First-principles data

- Hg3In3AsP2Se3 (Cm): AM05 (remark: doubtful: it includes the strain energy of another functional's geometry) energy of mixing from HgInAsSe and HgInPSe in the R3m structure 0.230 meV/atom